First-principles data

CaCu₃S₃ [R3̄], Pb dopant on a Ca site (Pb_Ca), 1-in-4 replacement | r²SCAN | cell parameter a 6.625 Å | c-axis length 20.13 Å | average distance from the impurity site to the 6 nearest atoms 2.922 Å | relative change in volume per atom 1.889 %
PdCu₃N (copper palladium nitride) [Pm3̄m], As dopant on a N site (As_N), 1-in-7 replacement | r²SCAN | cell parameter a 3.910 Å | average distance from the impurity site to the 6 nearest atoms 2.228 Å | relative change in volume per atom 5.306 %
ZrTiPd₂Cu₂Al₂ [P4̄m2] | r²SCAN | cell parameter a 4.369 Å | c-axis length 6.299 Å
CdCN₂ (cadmium carbodiimide) [R3̄m], Sb dopant on a Cd site (Sb_Cd), 1-in-8 replacement | r²SCAN | cell parameter a 3.616 Å | c-axis length 14.41 Å | average distance from the impurity site to the 6 nearest atoms 2.479 Å | relative change in volume per atom 2.967 %
BaSbAs [P3m1], Ni dopant on an As site (Ni_As), 1-in-9 replacement | r²SCAN | cell parameter a 4.800 Å | c-axis length 4.861 Å | average distance from the impurity site to the 3 nearest atoms 2.446 Å | relative change in volume per atom -1.503 %
WAlO₄ [C2/m], Rh dopant on an Al site (Rh_Al), 1-in-6 replacement | r²SCAN | cell parameter a 9.156 Å | unit-cell parameter b 5.752 Å | c-axis length 4.582 Å | average distance from the impurity site to the 6 nearest atoms 1.997 Å | relative change in volume per atom 1.519 %
HfZr3N2 [Cmmm] | r²SCAN | cell parameter a 7.594 Å | unit-cell parameter b 7.661 Å | c-axis length 6.578 Å
Ti2Ni [Fd-3m], V substituting for Ti (6-fold site), 1 in 16 | r²SCAN | cell parameter a 11.20 Å | average distance from the impurity site to the 6 nearest atoms 2.422 Å | relative change in volume per atom -1.245 %
YTeBr [Pmmn], La substituting for Y, 1 in 8 | r2SCAN+D3(BJ) | cell parameter a 4.257 Å | unit-cell parameter b 6.108 Å | c-axis length 8.150 Å | average distance from the impurity site to the 6 nearest atoms 3.112 Å | relative change in volume per atom 1.659 %
černýite (copper cadmium tin sulphide), Te dopant on a Cu site (Te_Cu), 1-in-8 replacement | r²SCAN | cell parameter a 5.590 Å | c-axis length 11.17 Å | average distance from the impurity site to the 4 nearest atoms 2.805 Å | relative change in volume per atom 2.912 %
LaMnSiN [P4/nmm], Zn dopant on a Mn site (Zn_Mn), 1-in-8 replacement | r²SCAN | cell parameter a 3.837 Å | c-axis length 8.681 Å | average distance from the impurity site to the 4 nearest atoms 2.467 Å | relative change in volume per atom 0.267 %
Cd₇Se₅Te₂ [R3m], In dopant on a Cd site (In_Cd) (site 7 of 7), 1-in-21 replacement | r²SCAN | cell parameter a 4.438 Å | c-axis length 75.92 Å | average distance from the impurity site to the 4 nearest atoms 2.782 Å | relative change in volume per atom 0.819 %